Simulation summary

DFT (PBE) run on B2 CuPd (space group Pm3̄m, no. 221) finished: bulk modulus = 154 GPa
DFT (r2SCAN) run on AlB2-type ZrB₂ finished: resistivity times mean free path, ρλ (along c) = 24.57 10⁻¹⁶ Ω m²
BLYP run on KYO2 (space group R-3m), on the lattice of KLaO2 finished: elastic constant C33 = 77.55 GPa, elastic constant C44 = 21.33 GPa, Poisson's ratio (Hill average) = 0.174, longitudinal speed of sound in a polycrystal = 4.893 km/s, transverse speed of sound in a polycrystal = 3.073 km/s, elastic Debye temperature = 373.7 K
DFT (PBE) run on tetragonal La₂O₂Te (space group I4/mmm, no. 139), +4.5% (001) biaxial strain finished: hole mass (harmonic mean over directions) = 0.553 m_e